Simulation summary

According to DFT-r2SCAN, an O atom (bonded to 2 Ga and 1 Zn; 3.15 Å from the defect) at an O vacancy (charge 0; the missing O was bonded to 2 Ga and 1 Zn; nearest metals Ga at 1.5 Å, Ga at 1.7 Å, Zn at 2.5 Å, Ga at 3.5 Å and Ga at 3.8 Å) in a-GaZnO (Ga:Zn = 1:1) (remark: not checked against measurements; a learned potential made the glass; with the core hole its sign may differ) has an initial-state oxygen 1s core-electron binding energy minus its mean value in the film without defects of 0.64 eV and an initial-state O 1s core-level shift (CLS) from the same atom's binding energy in the pristine structure of 0.38 eV.

According to DFT (LDA), planar-constrained hexagonal h-AlN with 8.33% of the cations replaced by Zn and 8.33% by Ti (0% biaxial strain relative to the wurtzite phase's (0001) plane, one Al₄₀Zn₄Ti₄N₄₈ SQS cell) (remark: the same calculation in HSE06 missed its lab check) has a calculated band gap (counting any defect levels) of 1.12 eV.